First-principles data

Compound  Space group  System  Method  Remark  Result
Cu  Fm-3m  substitutional Ag-S pair (both on Cu sites), cell with 108 lattice sites, actual separation 4.38 Å, nominal site separation 4.37 Å, 2 mutual host neighbours  RPBE on rescaled r2SCAN geometries  the same calculation in r2SCAN missed its lab check on indium's pairs in Cu and Ag  binding energy (positive if they attract) 0.007 eV
gaseous RuO(NH2)2F2  -  -  ωB97X-D3(BJ)  -  dipole moment 2.12 D
adlayer of atomic Ni on Ni/Si-terminated NiSi(010) (axes b < a < c)  -  lateral cell area: 1.16 nm²  rev-vdW-DF2  not checked against measurements; the surface itself rearranges; at best metastable in rev-vdW-DF2; lies above a mixture of thinner and denser layers in rev-vdW-DF2; may be far too high, as forms that rebuild the surface were set aside  mean formation energy per adsorbate (20.8 per nm², against Ni(s)) 0.03 eV
rhombohedral LaAlO3  R-3c  Ca on La's site next to Ca on La's site, in its lowest form at each charge  DFT-HSE06  rough, as the host's stress is far from linear; the supercell may bias an open shell's anisotropy; not checked against measurements  change in formation energy at a hydrostatic volume change of -1.5% (charge -1, Fermi level at the valence band top) -72 meV; change in formation energy at a hydrostatic volume change of +1.5% (charge -1, Fermi level at the valence band top) 65 meV; change in formation energy at +2% biaxial strain in the (001) plane (charge -1, Fermi level at the valence band top) -8 meV; change in formation energy at -1% strain under uniaxial stress along [100] in the most favourable orientation (charge -1, Fermi level at the valence band top) -105 meV; change in formation energy at +1% strain under uniaxial stress along [100] in the most favourable orientation (charge -1, Fermi level at the valence band top) -34 meV
gaseous CuCp(NCMe)  -  name: (acetonitrile)(cyclopentadienyl)copper  G0W0@ωB97X-D3(BJ)//ωB97X-D3(BJ)  not checked against measurements  binding energy of occupied level 13 (counted from the highest, with levels of like energy grouped) 18.4 eV; binding energy of occupied level 14 (counted from the highest, with levels of like energy grouped) 21.3 eV; binding energy of occupied level 15 (counted from the highest, with levels of like energy grouped) 25.7 eV; binding energy of occupied level 16 (counted from the highest, with levels of like energy grouped) 29.9 eV
bare Ta(110) surface  -  reaction AlMe2* → AlMe* + Me* (further dissociation; following AlMe3 → AlMe2* + Me*; the grafted Al is bonded to four Ta of the surface), lateral cell area of 1.23 nm²  transition-state theory on r2SCAN+rVV10  not checked against measurements  log10 of the rate constant of crossing the barrier in s⁻¹ (from the start of the path, 100 °C) 12.0
ZrSiO4  I4_1/amd  fluorine-vacancy pair (FO–VO), charge -2, spin 1/2, about Cs symmetry, nucleus: O with 1 Si at 1.73 Å and 2 Zr at 2.10 to 2.23 Å, 3.89 Å from the atom with the most spin, mean of 2 alike  DD-PBE0 on HSE06 geometries  -  isotropic ¹⁷O hyperfine coupling a -16.2 MHz; axial ¹⁷O hyperfine coupling b (A∥ = a + 2b) -1.18 MHz; quadrupole coupling eQVzz/h of ¹⁷O -2.86 MHz; net spin on the atom (in its Voronoi cell) 0.010 electrons
zinc-blende CdTe  F-43m  P on Te's site next to P on Te's site, charge +1, C2v symmetry  RPBE at r2SCAN's lattice  -  bond length P-P (at the defect, 64-site cell, one k-point) 2.186 Å
C-type Y2O3  -  interstitial manganese atom (Mn(i))  DD-RSH-CAM  a lower state may be missing; less sure for a partly filled d or f shell; a charge may not be stable; the host's gap may be too wide; this method missed its lab check  transition level above valence band (0/-1) 6.66 eV; transition level below conduction band (0/-1) 0.42 eV
Cu atom occupying an Ti site in amorphous TiN  -  sample mean, one value per site  RPBE on r2SCAN geometries  not checked against measurements; a learned potential made the glass; only 2 sites gave a value; sites were chosen for an easy hop of the host's atom  binding energy to a neighbouring Ti vacancy (positive if they attract) 0.01 eV
AlN  -  substitutional strontium impurity at the aluminum site (SrAl), charge +1, spin 1, about Cs symmetry, nucleus: N with 3 Al at 1.90 to 1.94 Å and 1 Sr at 2.30 Å, with the most spin, mean of 2 alike  DD-PBE0 on HSE06 geometries  -  isotropic ¹⁴N hyperfine coupling a 12.0 MHz; axial ¹⁴N hyperfine coupling b (A∥ = a + 2b) 18.1 MHz; quadrupole coupling eQVzz/h of ¹⁴N 5.06 MHz; net spin on the atom (in its Voronoi cell) 0.765 electrons
HfZrO4  Pc  aluminum-carbon pair (AlHf–CO), polar orthorhombic phase, Hf and Zr in alternate (001) planes, charge +3, at a 3-fold site of O, C1 symmetry, local vibrational mode: the 3rd highest of 3  RPBE at r2SCAN's lattice  its lab check passed, but had no case like this; may lie within the host's longitudinal optical band  harmonic wavenumber 792 cm-1